Computed values

formula, space group, case, observed, method, remark, ionization energy [eV]
MgCdSe2, R3m, "(11-20) surface, 8.6 Å film", -, r2SCAN meta-GGA, -, 6.29
r-BN, -, "2D form, 4 layers thick", -, r2SCAN+rVV10, doubtful, 6.10
Ba2SnO4, -, "thin (001)-oriented layer, ~13 Å thick, outermost Ba replaced by Pb", -, rev-vdW-DF2, -, 5.28
MgZnCl4, No. 12, "2D form, 2 layers thick", -, DFT-LDA, -, 8.07
PtPdSe2S2, No. 7, "2D form, 2 layers thick", -, HSE06@PBE, -, 5.72
SiCO4, No. 20, "(110) slab, d_slab = 9.0 Å", -, DFT (PBE), -, 8.99
TiO2, P6222, "(11-20) surface, 9.5 Å film", TiO2 (phase not stated): ionisation energy = 7.3 eV, r2SCAN+D3(BJ)-ATM, -, 7.56
Pb2SSe, No. 160, "(11-20) slab, d_slab = 4.2 Å", -, DFT-LDA, -, 5.00
SnTe2, Pa-3, "(001) surface, 14.9 Å film", -, DFT (PBEsol), -, 4.21
RbO, No. 71, "(100) slab, d_slab = 4.2 Å", -, WC, -, 1.91
CdSnS2, No. 160, "2D form, 2 layers thick", -, r2SCAN+D3(BJ), doubtful, 6.47
ZnHgSSe, No. 156, "(11-20) slab, d_slab = 8.3 Å", -, PBE+D3(BJ), -, 5.85